V3WO8 in P2/m by GGA-PBEsol -> average distance from the V site to its 6 nearest neighbors 1.936 Å
VNi3Si4 in Pm by GGA-PBEsol -> average distance from the V site to its 6 nearest neighbors 2.433 Å
HfW2VO8 in P2/m by GGA-PBEsol -> average distance from the V site to its 6 nearest neighbors 2.021 Å
VPtS4 in P2/m by PBE+D3(BJ) -> average distance from the V site to its 6 nearest neighbors 2.376 Å
TiV2TaO8 in Pm by GGA-PBE -> average distance from the V site to its 6 nearest neighbors 1.989 Å
W3VS2Se6 in Pm by PBE+D3(BJ) -> average distance from the V site to its 6 nearest neighbors 2.424 Å
LiScVS4 in P2/m by GGA-PBEsol -> average distance from the V site to its 6 nearest neighbors 2.384 Å
BiVTe4 in C2/m by GGA-PBEsol -> average distance from the V site to its 6 nearest neighbors 2.722 Å
TaV2ReS8 in P2/m by r2SCAN+D3(BJ) -> average distance from the V site to its 6 nearest neighbors 2.359 Å
VFeTiO5 in Cm by GGA-PBEsol -> average distance from the V site to its 6 nearest neighbors 1.986 Å
VNb2CN2 in C2 by GGA-PBEsol -> average distance from the V site to its 6 nearest neighbors 2.171 Å
ZrV2N3 in C2/m by GGA-PBE -> average distance from the V site to its 6 nearest neighbors 2.135 Å
TiVS2Se2 in P2/m by PBE+D3(BJ) -> average distance from the V site to its 6 nearest neighbors 2.442 Å
HfV2C3 in C2/m by GGA-PBE -> average distance from the V site to its 6 nearest neighbors 2.139 Å
Ta3VN4O4 in Cm by r²SCAN -> average distance from the V site to its 6 nearest neighbors 1.994 Å
Ba2LaVO6 in C2/m by GGA-PBEsol -> average distance from the V site to its 6 nearest neighbors 1.892 Å